Simulation summary

## CGa$_{2}$V$_{3}$ [No. 213], point defect $\mathrm{In_{Ga}}$, 1 in 8
r2SCAN+rVV10+SOC results
substitution energy: 1.37 eV